Simulation summary

## Al₂CaGe₂ (#164), n-type conduction
HSE06+SOC results
thermoelectric power at 600 K and a carrier density of 1e+18 cm⁻³: -75 uV/K
thermoelectric power at 600 K and a carrier density of 1e+19 cm⁻³: -81 uV/K
thermoelectric power at 600 K and a carrier density of 1e+20 cm⁻³: -111 uV/K
thermoelectric power at 600 K and a carrier density of 1e+21 cm⁻³: -55 uV/K

## CuLaTeS (#14), n-type conduction
r2SCAN+SOC results
remark: The undoped crystal's own electrons and holes change the coefficient by 10 μV/K or more up to 10¹⁸ per cm³ at 600 K and up to 10¹⁹ at 900 K, and the second set's often at heavier doping and lower temperature too. Those values hang on the gap, and on giving electrons and holes the same relaxation time. r2SCAN usually makes a gap too narrow. HSE06 gives these bands a gap of 0.87 eV
thermoelectric power at 600 K and a carrier density of 1e+18 cm⁻³: -488 uV/K
thermoelectric power at 600 K and a carrier density of 1e+19 cm⁻³: -330 uV/K
thermoelectric power at 600 K and a carrier density of 1e+20 cm⁻³: -153 uV/K
thermoelectric power at 600 K and a carrier density of 1e+21 cm⁻³: -42 uV/K